DFT results

YLaSi2O7 [C2]
functional: DFT-HSE06
calculated electronic band gap: 6.52 eV